r2SCAN with spin–orbit coupling run on hexagonal MgNi2 in P6_3/mmc finished: magnetocrystalline anisotropy coefficient = 0.11 MJ/m³, magneto-crystalline anisotropy energy E_MCA = 0.013 meV per magnetic atom, anisotropy field Ba = 1.1 T, κ (magnetic hardness) = 1.43, theoretical (BH)_max = 13 kJ/m³
r2SCAN with spin–orbit coupling run on hexagonal CoNi3Rh3 in P6_3/m finished: magnetocrystalline anisotropy coefficient = 0.25 MJ/m³, magneto-crystalline anisotropy energy E_MCA = 0.033 meV per magnetic atom, anisotropy field Ba = 0.58 T, κ (magnetic hardness) = 0.52, theoretical (BH)_max = 232 kJ/m³
r2SCAN with spin–orbit coupling run on tetragonal Co2GePY in I4mm finished: magnetocrystalline anisotropy coefficient = -0.48 MJ/m³, magneto-crystalline anisotropy energy E_MCA = -0.11 meV per magnetic atom
r2SCAN with spin–orbit coupling run on tetragonal CoFe3Si4Y2 in P-4m2 finished: magnetocrystalline anisotropy coefficient = -0.38 MJ/m³, magneto-crystalline anisotropy energy E_MCA = -0.12 meV per magnetic atom
r2SCAN with spin–orbit coupling run on Hf3CoRu2 in P4/mmm finished: magnetocrystalline anisotropy coefficient = 0.58 MJ/m³, magneto-crystalline anisotropy energy E_MCA = 0.36 meV per magnetic atom
r2SCAN with spin–orbit coupling run on tetragonal AlFeZr4 in P4/mcc finished: magnetocrystalline anisotropy coefficient = -0.59 MJ/m³
r2SCAN with spin–orbit coupling run on HfNi5 in Cmmm finished: magnetocrystalline anisotropy coefficient = 0.074 MJ/m³, magneto-crystalline anisotropy energy E_MCA = 0.0083 meV per magnetic atom
r2SCAN with spin–orbit coupling run on tetragonal As2FeRuSr in I-4m2 finished: magnetocrystalline anisotropy coefficient = 0.40 MJ/m³, magneto-crystalline anisotropy energy E_MCA = 0.25 meV per magnetic atom
r2SCAN with spin–orbit coupling run on Ti6NbZn in P4/mmm finished: magnetocrystalline anisotropy coefficient = 0.076 MJ/m³, magneto-crystalline anisotropy energy E_MCA = 0.022 meV per magnetic atom, anisotropy field Ba = 0.60 T, κ (magnetic hardness) = 0.97, theoretical (BH)_max = 20 kJ/m³
r2SCAN with spin–orbit coupling run on tetragonal Ge4MnNi3Sr2 in P-4m2 finished: magnetocrystalline anisotropy coefficient = 0.057 MJ/m³, magneto-crystalline anisotropy energy E_MCA = 0.063 meV per magnetic atom
r2SCAN with spin–orbit coupling run on tetragonal PdPtV2 in P4/mmm finished: magnetocrystalline anisotropy coefficient = -1.53 MJ/m³, magneto-crystalline anisotropy energy E_MCA = -0.27 meV per magnetic atom
r2SCAN with spin–orbit coupling run on tetragonal CoPt2Ti in P4/mmm finished: magnetocrystalline anisotropy coefficient = -0.33 MJ/m³, magneto-crystalline anisotropy energy E_MCA = -0.12 meV per magnetic atom
r2SCAN with spin–orbit coupling run on trigonal Al2Co3Sc in P-3m1 finished: magnetocrystalline anisotropy coefficient = 0.087 MJ/m³, magneto-crystalline anisotropy energy E_MCA = 0.014 meV per magnetic atom
r2SCAN with spin–orbit coupling run on TiVSn in I4/mmm finished: magnetocrystalline anisotropy coefficient = 0.15 MJ/m³, magneto-crystalline anisotropy energy E_MCA = 0.050 meV per magnetic atom
r2SCAN with spin–orbit coupling run on orthorhombic FeHfP in Pnma finished: magnetocrystalline anisotropy coefficient = 0.80 MJ/m³, magneto-crystalline anisotropy energy E_MCA = 0.21 meV per magnetic atom
r2SCAN with spin–orbit coupling run on CaCoPtGe2 in I-4m2 finished: magnetocrystalline anisotropy coefficient = 0.66 MJ/m³, magneto-crystalline anisotropy energy E_MCA = 0.37 meV per magnetic atom
r2SCAN with spin–orbit coupling run on monoclinic Cr2N6Y3 in C2/m finished: magnetocrystalline anisotropy coefficient = 0.13 MJ/m³, magneto-crystalline anisotropy energy E_MCA = 0.054 meV per magnetic atom
r2SCAN with spin–orbit coupling run on Rb3TlRu2O8 in P-3m1 finished: magnetocrystalline anisotropy coefficient = -0.97 MJ/m³, magneto-crystalline anisotropy energy E_MCA = -0.84 meV per magnetic atom
r2SCAN with spin–orbit coupling run on tetragonal CrFe2Pt in I-4m2 finished: magnetocrystalline anisotropy coefficient = -1.19 MJ/m³, magneto-crystalline anisotropy energy E_MCA = -0.13 meV per magnetic atom
r2SCAN with spin–orbit coupling run on tetragonal CrIr6Mn in P4/mmm finished: magnetocrystalline anisotropy coefficient = -0.18 MJ/m³, magneto-crystalline anisotropy energy E_MCA = -0.062 meV per magnetic atom
r2SCAN with spin–orbit coupling run on rhombohedral Co5Ga2Y2 in R-3m finished: magnetocrystalline anisotropy coefficient = -0.35 MJ/m³, magneto-crystalline anisotropy energy E_MCA = -0.059 meV per magnetic atom
r2SCAN with spin–orbit coupling run on hexagonal GaN2SiV4 in P-6m2 finished: magnetocrystalline anisotropy coefficient = 0.015 MJ/m³, magneto-crystalline anisotropy energy E_MCA = 0.0022 meV per magnetic atom
r2SCAN with spin–orbit coupling run on LiV4OF11 in P1 finished: magnetocrystalline anisotropy coefficient = 0.11 MJ/m³, magneto-crystalline anisotropy energy E_MCA = 0.034 meV per magnetic atom
r2SCAN with spin–orbit coupling run on Mg6MnPt5 in Immm finished: magnetocrystalline anisotropy coefficient = 0.40 MJ/m³, magneto-crystalline anisotropy energy E_MCA = 0.48 meV per magnetic atom, anisotropy field Ba = 4.3 T